Simulation summary

When rhombohedral ZrFe₂Cu intermetallic (R3̄m) is calculated with r2SCAN meta-GGA, the density is 7.78 g/cm³, the energy above competing phases is 126 meV/atom, the cohesive energy is 4.77 eV/atom and the states at Fermi level is 0.62 per eV per atom.